Calculated properties

Within r2SCAN molecular dynamics, the recoil ejection of Hf from the surface of (1̄11) facet of monoclinic HfO₂, bare before replacement of O by 2 Br at 3.1 nm⁻² (θ = 0° kick along the outward normal to Hf, 18.24 eV, anchored by 5 Hf-O and 2 Hf-Br bonds, 2.43 Å below the highest atom, 1.31 nm² cell, 0 K, single trajectory) (remark: may be off, as the trajectory didn't conserve energy well) is found to have an increase in potential energy at t = 172.72 fs of 11.66 eV, an increase in potential energy at t = 271.72 fs of 13.08 eV, an increase in potential energy at t = 316.24 fs of 13.29 eV and an increase in potential energy at t = 365.6 fs of 13.26 eV.
The recoil ejection of HF from the surface of α-cristobalite SiO₂(101) with a single-silanol density of 4.9 nm⁻², plus 3.7 HF/nm² (kick along the outward normal to the group HF as a whole, which has no covalent bonds to the surface and whose F lies 0.45 Å below the highest atom, 1.63 nm² cell at 0 K, one trajectory after a recoil of 1.359 eV, the departing fragment being the kicked atoms with any ligands that hung on them, less any that have broken away) was studied in r2SCAN molecular dynamics (remark: may be off, as the trajectory didn't conserve energy well), where its kinetic energy of the leaving fragment in the normal direction, t = 14.8 fs equals 1.28 eV, its kinetic energy of the leaving fragment in the normal direction, t = 28.3 fs equals 1.25 eV, its kinetic energy of the leaving fragment in the normal direction, t = 43.3 fs equals 1.10 eV, its kinetic energy of the leaving fragment in the normal direction, t = 59.8 fs equals 0.86 eV, its kinetic energy of the leaving fragment in the normal direction, t = 79.3 fs equals 0.61 eV and its kinetic energy of the leaving fragment in the normal direction, t = 101.8 fs equals 0.38 eV.